Simulation summary

[r2SCAN] hexagonal Bi12Au12Ba11 [P6_322]: volume = 34.0 Å3/atom